First-principles data

crystal  space group  method  result
BaCuIO6  P312, No. 149  r2SCAN  electron effective mass in the ab plane 9.3 m_e; effective mass of electrons along the crystallographic c axis 14 m_e
Na2SrCeTe4  P2/m, No. 10  r2SCAN+rVV10  electron effective mass along [010] 10 m_e
C12H24Ba2Cl2N4NiO18  P-1, No. 2  r2SCAN+U+rVV10  m_e* (9° from a*) 25 m_e
Na2Co2MnO6  C2/m  r2SCAN+U  m_e* (19° from a*) 1.9 m_e; electron effective mass along [010] 3.1 m_e; electron m* at 19° relative to the c axis 3.3 m_e
Ba4Nd4Zn3PtO15  P63mc, No. 186  r2SCAN  electron effective mass in the ab plane 5.4 m_e; effective mass of electrons along the crystallographic c axis 6.9 m_e
Cs2RbScBi2  Ibam, No. 72  r2SCAN+rVV10  effective electron mass in the a direction 0.34 m_e; electron effective mass along [010] 0.40 m_e; effective mass of electrons along the crystallographic c axis 0.44 m_e
LiBaSb  P63/mmc, No. 194  r2SCAN+rVV10  electron effective mass in the ab plane 0.32 m_e; effective mass of electrons along the crystallographic c axis 0.84 m_e
Sr3SbAs  P21/c  r2SCAN+rVV10  electron effective mass along a direction 2° from [101] 0.21 m_e; m_e* along [10−1] 0.23 m_e; electron effective mass along [010] 0.39 m_e
Li2ThCl8  C2/m, No. 12  r2SCAN+rVV10  electron mass 22° off the ab-plane normal 1.1 m_e; electron effective mass along a direction 3° from [10−1] 16 m_e
CoFeO(BO3) warwickite  Pnma, No. 62  r2SCAN+U  electron effective mass along [010] 1.9 m_e; effective electron mass in the a direction 30 m_e; effective mass of electrons along the crystallographic c axis 34 m_e
Mg2Pt3O8  R-3m  r2SCAN  electron effective mass in the ab plane 0.88 m_e; effective mass of electrons along the crystallographic c axis 1.1 m_e
SrMoO3  C2/m, No. 12  r2SCAN+U  effective electron mass in the a direction 0.41 m_e; conduction-band effective mass normal to the (001) plane 4.7 m_e; electron effective mass along [010] 30 m_e
SnPO4  C2/m  r2SCAN  electron mass 6° off the ab-plane normal 0.41 m_e; electron effective mass along [010] 0.48 m_e; effective electron mass at 6° to the a direction 0.83 m_e
Nd4Zr3TiO14  R-3m  r2SCAN  electron effective mass in the ab plane 3.7 m_e; effective mass of electrons along the crystallographic c axis 2.7 m_e
LuMnF7  P21/m  r2SCAN+U  effective electron mass in the a direction 3.9 m_e; electron effective mass along [010] 4.3 m_e
CaLa2Se4  I-42d, No. 122  r2SCAN+rVV10  electron effective mass in the ab plane 0.85 m_e; effective mass of electrons along the crystallographic c axis 0.59 m_e